First-principles data

Within HSE06, a (1 0 0)-oriented V₃SrO₈ surface (space group C2/m, monoclinic) (4.3 Å thick layer) (remark: doubtful: differences from other cells or methods may come from unequal k-meshes, smearings or other settings) is found to have a max. atomic spin moment ms of 0.734 μ_B.

Within HSEsol, Ga on the Cr site in L12 Pt₃Cr (space group Pm3̄m, cubic) (1 out of 8) is found to have a max. atomic spin moment ms of 3.347 μ_B.

Within HSE06, a (101̄0)-oriented CmCl₃ surface (space group P6₃/m, hexagonal) (6.4 Å thick layer) is found to have a max. atomic spin moment ms of 6.781 μ_B.

Within r²SCAN, a (0 0 1)-oriented VHfO₄ surface (space group P2₁/c, monoclinic) (4.9 Å thick layer) is found to have a max. atomic spin moment ms of 0.739 μ_B.

Within HSE06, KGdS2 (space group R-3m) is found to have a max. atomic spin moment ms of 7.015 μ_B.

Fe2ZrO5 (space group Cmcm) was studied in r²SCAN, where its max. atomic spin moment ms equals 3.966 μ_B.

Within rVV10, H on the O site (site 3 of 3) in Cr₂Ta₂O₁₁ (space group R3̄m, rhombohedral) (1 out of 22) (remark: doubtful: differences from other cells or methods may come from unequal k-meshes, smearings or other settings) is found to have a max. atomic spin moment ms of 0.719 μ_B.

Within PBEsol, Mn₃ZnO₇ (space group R3̄, rhombohedral) (remark: not the ground state) is found to have a max. atomic spin moment ms of 2.524 μ_B.

a (1 0 0)-oriented perovskite sodium iron trifluoride surface (5.7 Å thick layer) was studied in HSE06 (remark: doubtful: the result may have an error that comes from the set-up or the analysis), where its max. atomic spin moment ms equals 3.491 μ_B.

Within HSE12, HgCuO₂ (space group C2/m, monoclinic) is found to have a max. atomic spin moment ms of 0.757 μ_B.

rhombohedral iron chlorine boracite was studied in r²SCAN-L, where its max. atomic spin moment ms equals 3.604 μ_B.

Within LDA, CsFeGaF6 (space group P312) is found to have a max. atomic spin moment ms of 3.649 μ_B.

a (0 1 0)-oriented CoAgF₄ surface (space group Cmmm, orthorhombic) (3.6 Å thick layer) was studied in r²SCAN (remark: not the ground state), where its max. atomic spin moment ms equals 3.157 μ_B.

Within r²SCAN+D3(BJ), Hf substituting for La (site 2 of 2) in La2W2O9 (space group P-1) (1 in 4) (remark: doubtful: the result may have an error that comes from the set-up or the analysis) is found to have a max. atomic spin moment ms of 0.224 μ_B.

Fe₂Ba₃O₈ (space group R3̄m, rhombohedral) was studied in HSE06, where its max. atomic spin moment ms equals 2.680 μ_B.

Within r²SCAN-L, MnY₂AsO₈ (space group I4̄m2, tetragonal) is found to have a max. atomic spin moment ms of 1.544 μ_B.